Formula  Space group  System  Functional  Lattice strain perpendicular to the (001) planes [%]
Zn5V4  I4/mmm  +0.8% isotropic strain within the (001) plane  PBEsol  -1.050